PBE gives a (010) slab of AlBN₂ (thickness ≈ 10 Å, indices referred to the ordered cell) an ionization energy of 5.23 eV.

PBE+D3(BJ) gives a sheet of PbSnBr6 in R3 (1 layer) (remark: doubtful) an ionization energy of 6.93 eV.

PBE predicts that the monoclinic HfO₂ (001) surface in P2₁/c, monoclinic (slab thickness = 7.9 Å) has an ionization energy of 7.16 eV.

LDA predicts that a (11-20) slab of AlAs₂Ga (approximately 8 Å thick, {110} in cubic notation, with phosphorus replacing the outermost arsenic) has an ionization energy of 5.58 eV.

PBE+D3(BJ) gives a 2D sheet of MoS₄W in Pmmn, orthorhombic (2L) an ionization energy of 5.37 eV.

LDA predicts that the Ge₄S₃Se₅ (100) surface in C2, monoclinic (slab thickness = 5.1 Å) has an ionization energy of 5.53 eV.

r2SCAN predicts that a (001) film of SrTe (about 13 Å thick) has an ionization energy of 4.74 eV.

LAK gives the alpha-PbO2-type GeO₂ (100) surface (slab thickness = 8.6 Å) an ionization energy of 8.84 eV.

r2SCAN predicts that the orthorhombic AgAlO₂ (010) surface (slab thickness = 3.4 Å) has an ionization energy of 6.30 eV.

BLYP gives the scheelite-type AgO₄Re (001) surface (slab thickness = 8.5 Å) an ionization energy of 7.00 eV.

LDA predicts that the CdSe₂Zn (11-20) surface in P3m1, trigonal (slab thickness = 4.1 Å) has an ionization energy of 6.05 eV.

PBE predicts that the CN₄Si₂ (100) surface in Aea2, orthorhombic (slab thickness = 13.8 Å) has an ionization energy of 6.58 eV.

PBEsol gives the (11-20) surface of GaAl2As3 in P3m1 (10.1 Å film) an ionization energy of 5.22 eV.

PBE predicts that the Ge₂Si₃ (100) surface in C2/m, monoclinic (film thickness: 17.1 Å, termination: H) has an ionization energy of 4.57 eV.

r2SCAN+rVV10 predicts that a 2D sheet of BN in P-6m2, hexagonal (5L) has an ionization energy of 6.02 eV.

PBE predicts that the CdMg₂O₄Zn (11-20) surface in P3m1, trigonal (slab thickness = 5.1 Å) has an ionization energy of 5.53 eV.

PBE gives the Ge₃Si (11-20) surface in P3m1, trigonal (film thickness: 11.9 Å, termination: H) an ionization energy of 4.40 eV.

r2SCAN gives the As₂Fe₂Sr (101) surface in I4/mmm, tetragonal (slab thickness = 3.8 Å) (remark: doubtful) an ionization energy of 4.55 eV.

PBEsol gives the CuNaSe (100) surface in P4/nmm, tetragonal (slab thickness = 10.1 Å) an ionization energy of 3.50 eV.

LDA gives a 2D sheet of HfS₂Se₂Zr in Cm, monoclinic (2L) (remark: doubtful) an ionization energy of 5.95 eV.

r2SCAN predicts that a 2D sheet of In₆SSe₂Te₃ (remark: doubtful) has an ionization energy of 5.85 eV.

PBE gives the Be₃S₂Te₂Zn (11-20) surface in R3m, rhombohedral (slab thickness = 7.7 Å) an ionization energy of 5.52 eV.

PBE gives the AlGa₂P₂Sb (11-20) surface in P3m1, trigonal (slab thickness = 6.1 Å) an ionization energy of 5.14 eV.

LAK gives the CsO₂Sb (001) surface in C2/c, monoclinic (slab thickness = 9.4 Å) an ionization energy of 4.55 eV.